Calculations on tetragonal ZrMo in P4/nmm, tetragonal with HSE06 yield an average DOS within approximately ±0.2 eV of the Fermi level of 0.810 states/eV per atom. With GGA-PBEsol, we obtain for ZrAg5Sb in P4/mmm an average DOS within approximately ±0.2 eV of the Fermi level of 0.655 states/eV per atom. With OFR2, we obtain for tetragonal YTe in P4/nmm, tetragonal (in the unit cell of ScTe) an average DOS within approximately ±0.2 eV of the Fermi level of 0.460 states/eV per atom and a mean Fermi velocity ⟨vF⟩ of 5.591 10⁵ m/s. With LDA, we obtain for tetragonal V₃ZnCu in I4mm, tetragonal an average DOS within approximately ±0.2 eV of the Fermi level of 0.688 states/eV per atom. Calculations on rhombohedral BaAu in R3̄m, rhombohedral (in the unit cell of BaIr) with LAK (remark: doubtful) yield an average DOS within approximately ±0.2 eV of the Fermi level of 0.527 states/eV per atom and a mean Fermi velocity ⟨vF⟩ of 2.985 10⁵ m/s. With r²SCAN, we obtain for cubic AgZnGe in F4̄3m, cubic an average DOS within approximately ±0.2 eV of the Fermi level of 0.320 states/eV per atom, a mean Fermi velocity ⟨vF⟩ of 11.05 10⁵ m/s, a ħω_p (directional average) of 7.583 eV and an orientationally averaged ρλ figure of merit of 9.944 10⁻¹⁶ Ω m². Calculations on ScRhPt2 in P4/mmm (on the lattice of ScRhAu2) with LDA yield an average DOS within approximately ±0.2 eV of the Fermi level of 0.897 states/eV per atom and a mean Fermi velocity ⟨vF⟩ of 4.036 10⁵ m/s. Calculations on tetragonal LaRhZnGe₂ in I4̄m2, tetragonal with GGA-PBEsol yield an average DOS within approximately ±0.2 eV of the Fermi level of 0.537 states/eV per atom, a Hill shear modulus of 47.11 GPa, a Young's modulus (Voigt–Reuss–Hill average) of 124.1 GPa, a stiffness matrix element C11 of 173.0 GPa, a stiffness matrix element C12 of 71.17 GPa and a stiffness matrix element C13 of 89.70 GPa. With GFN1-xTB (tight binding), we obtain for monoclinic PbGe₉ in Cm, monoclinic an average DOS within approximately ±0.2 eV of the Fermi level of 0.044 states/eV per atom. With HSE06, we obtain for tetragonal V₂Sn in I4/mmm, tetragonal (+1% (100) biaxial strain) an average DOS within approximately ±0.2 eV of the Fermi level of 0.432 states/eV per atom, a mean Fermi velocity ⟨vF⟩ of 4.567 10⁵ m/s, an elastic strain energy of 2.156 meV/atom and an avg. in-plane stress (+ = tension) of 2.315 GPa. Calculations on tetragonal Co₃CuAl₂ in P4mm, tetragonal (+3% (001) biaxial strain) with LDA yield an average DOS within approximately ±0.2 eV of the Fermi level of 0.799 states/eV per atom, a spin polarisation of the electronic states near the Fermi level of -33.43 % and a maximum atom-resolved spin moment of 1.258 μB. Experimentally, unstrained MnPt3 (Pm-3m) has an ordered moment of 3.72 μB (for Mn, Mn site, incompletely ordered alloy, polarized neutron diffraction). With PBEsol+SOC, we obtain for L12 MnPt3 in Pm-3m (+2% biaxial strain in the (111) plane) an average DOS within approximately ±0.2 eV of the Fermi level of 0.873 states/eV per atom, a maximum atom-resolved spin moment of 3.748 μB and a max. abs. orbital moment on a single atom of 0.013 μB. Calculations on tetragonal PtAlSi in P4/nmm, tetragonal (in the unit cell of PtGaSi) with TASK yield an average DOS within approximately ±0.2 eV of the Fermi level of 0.285 states/eV per atom. Calculations on hexagonal VS₂ in P6₃mc, hexagonal with HSE06+D3(BJ) (remark: not the ground state; doubtful) yield an average DOS within approximately ±0.2 eV of the Fermi level of 0.515 states/eV per atom. With GGA-PBEsol, we obtain for tetragonal InHfZn in I4mm, tetragonal an average DOS within approximately ±0.2 eV of the Fermi level of 0.513 states/eV per atom, a mean Fermi velocity ⟨vF⟩ of 5.321 10⁵ m/s, a ħω_p (directional average) of 4.976 eV, an intraband plasma energy for polarisation parallel to the basal plane of 5.601 eV, an ωp ∥ c of 3.397 eV and an orientationally averaged ρλ figure of merit of 12.44 10⁻¹⁶ Ω m². With HSE06, we obtain for tetragonal Ti₄Zn in I4/mmm, tetragonal (-2.4% (100) biaxial strain) an average DOS within approximately ±0.2 eV of the Fermi level of 0.748 states/eV per atom, an elastic strain energy of 15.77 meV/atom and an avg. in-plane stress (+ = tension) of -6.570 GPa. Calculations on rhombohedral AgInS₂ in R3m, rhombohedral with r²SCAN yield an average DOS within approximately ±0.2 eV of the Fermi level of 0.149 states/eV per atom. With HSEsol, we obtain for B20 NiSi in P213 (-1.2% uniaxial strain along [111]) an average DOS within approximately ±0.2 eV of the Fermi level of 0.237 states/eV per atom, an elastic strain energy of 1.204 meV/atom and a uniaxial normal stress (compression negative) of -2.721 GPa. With HSE06, we obtain for trigonal HgBe₃Se₃Te in P3m1, trigonal an average DOS within approximately ±0.2 eV of the Fermi level of 0.243 states/eV per atom. Calculations on orthorhombic ScRuNiZn in Pmmm, orthorhombic with optPBE-vdW yield an average DOS within approximately ±0.2 eV of the Fermi level of 0.508 states/eV per atom and a mean Fermi velocity ⟨vF⟩ of 4.096 10⁵ m/s. Calculations on hexagonal Au₃Zn in P6₃/mmc, hexagonal with vdW-DF-cx yield an average DOS within approximately ±0.2 eV of the Fermi level of 0.280 states/eV per atom. With HSE06, we obtain for CaZn2GaAl in Imm2 an average DOS within approximately ±0.2 eV of the Fermi level of 0.311 states/eV per atom. Calculations on monoclinic Co₃Ag₂Ni in C2/m, monoclinic with r²SCAN yield an average DOS within approximately ±0.2 eV of the Fermi level of 0.774 states/eV per atom, a spin polarisation of the electronic states near the Fermi level of -63.77 % and a maximum atom-resolved spin moment of 1.946 μB. With GGA-PBEsol, we obtain for orthorhombic NbRuIrMo in Pmmm, orthorhombic an average DOS within approximately ±0.2 eV of the Fermi level of 1.002 states/eV per atom and a mean Fermi velocity ⟨vF⟩ of 5.399 10⁵ m/s.